formula & case & method & remark & solute–vacancy binding energy for an adjacent Ti vacancy (positive = attraction) [eV] & excess activation energy of vacancy-mediated hopping over Ti's own (hop barrier difference less vacancy binding) [eV] \\
\hline
Li on Ti's site in amorphous Ti42Si8N50 & mean over sites & PBEsol on r2SCAN geometries & not checked against measurements; a learned potential made the glass; some hops differ from the host atom's; only 2 sites gave a value; sites were chosen for an easy hop of the host's atom & 0.35 & -1.28 \\